gallium–scandium co-doped tetragonal Hf0.5Zr0.5O2 (P42/nmc), on 6.25% and 6.25% of cation sites respectively, with 3.12% of O sites vacant as compensation, σ = 0, single SQS configuration, Hf14Zr14Ga2Sc2O62 / PBEsol (remark: the same calculation in r2SCAN+rVV10 missed its lab check) / mean static permittivity (at fixed strain) 32.4 / lowest principal static permittivity (at fixed strain) 27.9 / middle principal static permittivity (at fixed strain) 32.9 / highest principal static permittivity (at fixed strain) 36.5
P21/c monoclinic phase of HfO2 with Y dopants at 6.25% of cation sites and charge-neutralizing O vacancies at 1.56% of sites, σ = 0, single SQS configuration, Hf30Y2O63 / LDA / mean static permittivity (at fixed strain) 17.3 / lowest principal static permittivity (at fixed strain) 14.3 / middle principal static permittivity (at fixed strain) 17.9 / highest principal static permittivity (at fixed strain) 19.5
polar orthorhombic (Pca21) ZrO2 with Bi on 18.8% of the cation sites and compensating vacancies on 4.69% of the O sites, σ = 0, single SQS configuration, Zr26Bi6O61 / PBEsol (remark: a more distorted form of the stress-free polar phase is lower) / mean static permittivity (at fixed strain) 32.0 / static permittivity along the long axis a (at fixed strain) 26.8 / static permittivity along b (at fixed strain) 32.6 / static permittivity along the polar axis c (at fixed strain) 36.5
monoclinic (P21/c) HfO2 where La and Ce occupy 6.25% and 3.12% of the cation sites and compensating vacancies occupy 1.56% of the O sites, σ = 0, single SQS configuration, Hf29La2CeO63 / r2SCAN / mean static permittivity (at fixed strain) 19.4 / lowest principal static permittivity (at fixed strain) 16.4 / middle principal static permittivity (at fixed strain) 20.3 / highest principal static permittivity (at fixed strain) 21.6
SrHfO3 perovskite with 2 Y on Sr sites and 1 strontium vacancy per 8 f.u., stress-free Pm cell, most stable ordering found, pseudocubic frame with a ≤ b ≤ c, single-domain state at 0 K, strain held fixed / r²SCAN+rVV10 with PBEsol's Born charges and ε∞ (remark: this method missed its lab check) / mean static permittivity 23.5 / static permittivity along a 26.2 / static permittivity along b 22.7 / static permittivity along c 21.7
P21/c phase of Hf0.5Zr0.5O2, epitaxial constraint: polar phase (101), biaxial strain -1%, orientation of lowest energy for this phase, 1 SQS, Hf16Zr16O64 / PBEsol (remark: not checked against measurements; the monoclinic phase is strongly distorted) / mean static permittivity (at fixed strain) 37.7 / static permittivity normal to the film (at fixed strain, with its long axis at about 45° to the film's normal, its twofold axis in the film's plane and the normal within its acute angle) 29.0 / mean optical permittivity 5.11 / lowest principal static permittivity (at fixed strain) 17.4 / middle principal static permittivity (at fixed strain) 27.7 / highest principal static permittivity (at fixed strain) 68.0
P21/c monoclinic phase of ZrO2 with Er dopants at 12.5% of cation sites and charge-neutralizing O vacancies at 3.12% of sites, σ = 0, single SQS configuration, Zr28Er4O62 / r2SCAN / mean static permittivity (at fixed strain) 19.7 / lowest principal static permittivity (at fixed strain) 17.0 / middle principal static permittivity (at fixed strain) 20.2 / highest principal static permittivity (at fixed strain) 21.8
C-substituted perovskite SrTiO3 (1 C on Ti sites per 8 formula units), stress-free, space group P1, pseudocubic axes a ≤ b ≤ c, single domain at 0 K and fixed strain / LDA (remark: the same calculation in r2SCAN+rVV10 missed its lab check; the cell is polar, so this may be a frozen ferroelectric's response; omits the quantum motion that keeps real SrTiO3 non-polar) / mean static permittivity 92.6 / static permittivity along a 77.1 / static permittivity along b 103 / static permittivity along c 98.0
P21/c monoclinic phase of ZrO2 with Al dopants at 6.25% of cation sites and charge-neutralizing O vacancies at 1.56% of sites, epitaxial constraint: polar phase (001), biaxial strain +1%, orientation of lowest energy for this phase, 1 SQS, Zr30Al2O63 / PBEsol (remark: not checked against measurements) / mean static permittivity (at fixed strain) 19.6 / static permittivity normal to the film (at fixed strain, with its long axis in the film's plane and its twofold axis in the film's plane) 22.6 / mean optical permittivity 5.16 / lowest principal static permittivity (at fixed strain) 16.5 / middle principal static permittivity (at fixed strain) 19.5 / highest principal static permittivity (at fixed strain) 22.7
La+Ta co-substituted ZrO2 with the tetragonal P42/nmc structure (cation-site fractions: 3.12% La, 3.12% Ta), σ = 0, single SQS configuration, Zr30LaTaO64 / PBEsol (remark: the same calculation in r2SCAN+rVV10 missed its lab check) / mean static permittivity (at fixed strain) 61.9 / lowest principal static permittivity (at fixed strain) 21.3 / middle principal static permittivity (at fixed strain) 79.8 / highest principal static permittivity (at fixed strain) 84.6
P21/c monoclinic phase of ZrO2 with Be dopants at 3.12% of cation sites and charge-neutralizing O vacancies at 1.56% of sites, epitaxial constraint: polar phase (001), biaxial strain +2%, orientation of lowest energy for this phase, 1 SQS, Zr31BeO63 / r²SCAN+rVV10 (remark: not checked against measurements) / mean static permittivity (at fixed strain) 19.3 / static permittivity normal to the film (at fixed strain, with its long axis in the film's plane and its twofold axis in the film's plane) 21.4 / mean optical permittivity 4.78 / lowest principal static permittivity (at fixed strain) 16.3 / middle principal static permittivity (at fixed strain) 20.2 / highest principal static permittivity (at fixed strain) 21.4
magnesium-doped tetragonal ZrO2 (space group P42/nmc) with Mg on 3.12% of its cation sites and compensating vacancies on 1.56% of its O sites, epitaxial constraint: polar phase (111), biaxial strain +1%, orientation of lowest energy for this phase, 1 SQS, Zr31MgO63 / LDA (remark: the same calculation in r2SCAN+rVV10 missed its lab check) / mean static permittivity (at fixed strain) 42.3 / static permittivity normal to the film (at fixed strain, with its fourfold axis at about 55° to the film's normal) 33.0 / lowest principal static permittivity (at fixed strain) 20.4 / middle principal static permittivity (at fixed strain) 43.4 / highest principal static permittivity (at fixed strain) 63.1
rutile-type TiO2 with 2 La on the Ti sublattice and 2 Cl on the O sublattice per 8-formula-unit cell, lowest-energy configuration found, relaxed to zero stress, space group P1, ideal rutile axes with a ≤ b, single domain at 0 K and constant strain / LDA (remark: the same calculation in r2SCAN+rVV10 missed its lab check; the rutile cell is probably only metastable; the rutile cell is partly reconstructed; undoped rutile TiO2 comes out much too soft) / mean static permittivity 25.6 / static permittivity along a 27.1 / static permittivity along b 26.9 / static permittivity along c 22.9
tetragonal (P42/nmc) Hf0.5Zr0.5O2 with Gd on 6.25% of the cation sites, Ce on 3.12% of the cation sites and compensating vacancies on 1.56% of the O sites, stress-free, one quasi-random Zr15Hf14Gd2CeO63 cell / PBEsol (remark: the same calculation in r2SCAN+rVV10 missed its lab check) / mean static permittivity (at fixed strain) 47.8 / lowest principal static permittivity (at fixed strain) 24.1 / middle principal static permittivity (at fixed strain) 47.5 / highest principal static permittivity (at fixed strain) 71.7
monoclinic (P21/c) ZrO2 with Ga on 6.25% of the cation sites and compensating vacancies on 1.56% of the O sites, stress-free, one quasi-random Zr30Ga2O63 cell / PBEsol / mean static permittivity (at fixed strain) 20.3 / lowest principal static permittivity (at fixed strain) 17.1 / middle principal static permittivity (at fixed strain) 21.0 / highest principal static permittivity (at fixed strain) 22.8
rutile TiO2 supercell (8 formula units) containing 1 oxygen vacancy and 2 Sc substituting for Ti, single-domain Imm2 phase, lowest-energy configuration sampled, clamped at its stress-free lattice, 0 K, parent rutile axes ordered a ≤ b / r²SCAN+rVV10 with PBEsol's Born charges and ε∞ (remark: this method missed its lab check; undoped rutile TiO2 comes out much too soft) / mean static permittivity 38.0 / static permittivity along a 37.4 / static permittivity along b 37.4 / static permittivity along c 39.3